Cu₂Ta₃ (I4/mmm); PET-OMAD-S (machine-learned potential); elastic tensor component C44: 67.29 GPa; Poisson's ratio (Voigt–Reuss–Hill average): 0.371
Pd5Zn (P-62m); PET-MAD-S 1.6 (machine-learned potential); elastic tensor component C44: 31.24 GPa; Poisson's ratio (Voigt–Reuss–Hill average): 0.397; polycrystalline longitudinal sound velocity: 4.343 km/s; vt (polycrystal): 1.795 km/s; Debye temperature from elastic wave velocities: 247.1 K
AgAuCaSr (F-43m); PBEsol; elastic tensor component C44: 19.09 GPa; Poisson's ratio (Voigt–Reuss–Hill average): 0.322; polycrystalline longitudinal sound velocity: 3.092 km/s; vt (polycrystal): 1.586 km/s; Debye temperature from elastic wave velocities: 180.0 K
BaOsF6 (R-3); SevenNet-l3i5+D3(BJ) (machine-learned potential); elastic tensor component C44: 15.54 GPa; Poisson's ratio (Voigt–Reuss–Hill average): 0.289; polycrystalline longitudinal sound velocity: 3.372 km/s; vt (polycrystal): 1.837 km/s; Debye temperature from elastic wave velocities: 250.3 K
BCoLaN (P4/nmm); MACE-MPA-0 (machine-learned potential); elastic tensor component C44: 52.65 GPa; Poisson's ratio (Voigt–Reuss–Hill average): 0.308; polycrystalline longitudinal sound velocity: 5.599 km/s; vt (polycrystal): 2.948 km/s; Debye temperature from elastic wave velocities: 420.5 K
Sr2CuSi (R3m); PET-OMAD-S (machine-learned potential); elastic tensor component C44: 37.42 GPa; Poisson's ratio (Voigt–Reuss–Hill average): 0.118
NTaW (P31m); MACE-MPA-0 (machine-learned potential); elastic tensor component C44: 116.4 GPa; Poisson's ratio (Voigt–Reuss–Hill average): 0.333; polycrystalline longitudinal sound velocity: 4.984 km/s; vt (polycrystal): 2.493 km/s; Debye temperature from elastic wave velocities: 354.1 K
CHfNZr (I-4m2); PET-OMat-S (machine-learned potential); elastic tensor component C44: 149.5 GPa; Poisson's ratio (Voigt–Reuss–Hill average): 0.217; polycrystalline longitudinal sound velocity: 6.814 km/s; vt (polycrystal): 4.097 km/s; Debye temperature from elastic wave velocities: 583.8 K